DFT results

When a surface Cu atom (bonded to 9 Cu, and to N of the adsorbate; 0.1 Å above the adsorbate-free surface's top heavy atom; one of 2 alike) beside intact adsorbed NH2 on bare Cu(111) (coverage 1.14 per nm²) is calculated with RPBE ΔSCF on r2SCAN+rVV10 geometries, the core-level Cu 2p3/2 binding energy (from the Fermi level, calibrated to one measured line) is 932.52 eV and the core-level Cu 2p3/2 binding-energy shift (relative to the substrate's own line) is -0.29 eV.